Calculated properties

formula, space group, case, theory, remark, result
zinc-blende gallium arsenide, -, B_Ga–B_Ga center, hybrid DFT (HSE06), shallow levels aren't counted, charge state stable across the entire band gap 0 e
GdCoSi2, Cmcm, "(010) surface, ending in Si over Gd", DFT (r2SCAN), -, local magnetic moment of the topmost Gd atoms 7.10 μ_B
AgAsSe2, R-3m, "(11-20) surface, ending in AgAsSe2 over AgAsSe2, from the bulk band edges", DFT (r2SCAN), -, valence band maximum below the vacuum level 4.71 eV
NpCl₄ (neptunium tetrachloride), "I4₁/amd, tetragonal", "(100) facet, Cl-terminated, with NpCl₂ beneath, from the bulk band edges", r2SCAN+rVV10, -, CBM depth below vacuum 6.60 eV
Mg₄ZnO₅, "C2/m, monoclinic", "F_O, Wyckoff position 4i (0.4, 0, 0.1)", r2SCAN with HSE06 band edges, further charges may be stable, charge-state transition level (+/−) referenced to the VBM 5.24 eV; charge-state transition level (+/−) under the CBM 0.16 eV
WO3, Pbcm, "O vacancy, site 4d at 0.5 0.74 0.25", r2SCAN with HSE06 band edges, "further charges may be stable; The perfect crystal gains by a distortion that a defect or a carrier set off in another calculation, so it is probably unstable at 0 K, and these numbers are for the undistorted form", charge-state transition level (2+/+) referenced to the VBM 2.73 eV; charge-state transition level (2+/+) under the CBM 0.02 eV; charge-state transition level (+/0) referenced to the VBM 2.75 eV; charge-state transition level (+/0) under the CBM 0.00 eV
SrAl₂S₄ (strontium thioaluminate), "Fddd, orthorhombic", "(010) facet, S-terminated, with 2 Sr beneath, from the bulk band edges", hybrid DFT (HSE06), -, CBM depth below vacuum 1.13 eV
ScUS₄, "C2/m, monoclinic", -, r2SCAN+rVV10, -, energy per unit area required to peel a layer from the bulk 15.7 meV/Å^2; E_exf 67 meV atom⁻¹; monolayer IP 6.62 eV; monolayer electron affinity 5.53 eV
Y₃ScO₆, "Cmc2₁, orthorhombic", "(110) facet, O-terminated, with YO beneath, from the bulk band edges", hybrid DFT (HSE06), -, valence band maximum below the vacuum level 6.09 eV
orthorhombic tantalum nickel selenide, -, "(010) facet, terminated by 2 Se, with 2 Se and Se beneath", r2SCAN+rVV10, -, surface formation energy 0.17 J/m^2
Ca5ZnO6, C2/m, "Al on Zn's site, in the growth that favours it most", r2SCAN with HSE06 band edges, -, "formation energy (charge +1, Fermi level at VBM) -2.13 eV; formation energy (charge -1, Fermi level at VBM) 7.57 eV"
Sc₄SeS₃, "Cmmm, orthorhombic", "(201) facet, Sc-terminated, with Sc₂SeS₃ beneath", DFT (r2SCAN), -, surface formation energy 0.61 J/m^2
CaLa₂O₄, "Pnma, orthorhombic", "(100) facet, terminated by a half layer of Ca, with O beneath", DFT (r2SCAN), -, surface formation energy 0.92 J/m^2
Ba₂Pd₄AgSb₃, "P-4m2, tetragonal", "(001) facet, terminated by a half layer of Ba, with Pd beneath", DFT (r2SCAN), -, workfunction 1.82 eV
tetradymite-type Sb₂Te₂Se, -, Te_Sb, r2SCAN+rVV10 with HSE06 band edges, further charges may be stable, charge-state transition level (+/−) referenced to the VBM 0.29 eV; charge-state transition level (+/−) under the CBM 0.06 eV
ScPd₂Sn₂, "Pmmn, orthorhombic", "(010) facet, ScPd₂Sn₂-terminated, with ScPd₂Sn₂ beneath", DFT (r2SCAN), -, workfunction 4.06 eV
clinopyroxene magnesium metagermanate, "C2/c, monoclinic", "N_O, 8f position, fractional coordinates 0.14, 0.43, 0.6, synthesis conditions most favouring the defect", r2SCAN with HSE06 band edges, -, "formation energy (charge +3, Fermi level at VBM) 2.01 eV; formation energy (charge +2, Fermi level at VBM) 1.70 eV; formation energy (charge +1, Fermi level at VBM) 1.65 eV; formation energy (charge 0, Fermi level at VBM) 2.57 eV; formation energy (charge -1, Fermi level at VBM) 4.80 eV"
Ni0.25Zn0.75CO3, R-3c, random alloy, r2SCAN+U, -, mean first-shell distance R for Ni–O pairs 2.08 Å; mean first-shell distance R for Zn–O pairs 2.10 Å
NiPdO₃, "R-3, rhombohedral", "(01-12) facet, terminated by 2 O, with Ni beneath, from the bulk band edges", r2SCAN+U, -, CBM depth below vacuum 4.84 eV
Er₃CuSnS₇, "P6₃, hexagonal", vanadium on the Sn site, r2SCAN with HSE06 band edges, -, "zero-phonon line (ZPL) for electron capture at q = 0 1.26 eV; reorganization energy for electron capture by the q = 0 defect 0.41 eV; average phonon energy ⟨ħω⟩ for electron trapping at a defect of charge 0 35 meV; S (Huang–Rhys, lower bound) for e⁻ capture at q = 0 11.6; classical barrier for electron capture by multiphonon emission at a center of charge 0 0.44 eV; free-to-bound emission peak (radiative electron capture, initial q = 0) 0.85 eV"
AgScS2, P-3m1, "Ag vacancy, in the growth that favours it most", r2SCAN with HSE06 band edges, -, formation energy for EF in the middle of the band gap -0.22 eV
Zn2Si2As3P, C2, C on P's site, hybrid DFT (HSE06), -, charge-state transition level (0/−) referenced to the VBM 0.03 eV; charge-state transition level (0/−) under the CBM 1.76 eV
Hg₂CdS₃, "Cc, monoclinic", "(13-3) facet, Hg₂CdS₃-terminated, with Hg₂CdS₃ beneath, from the bulk band edges", r2SCAN+rVV10, -, valence band maximum below the vacuum level 5.98 eV
AsTeSe, "C2/m, monoclinic", "(11-2) facet, AsTeSe-terminated, with AsTeSe beneath, from the bulk band edges", hybrid DFT (HSE06), -, CBM depth below vacuum 4.34 eV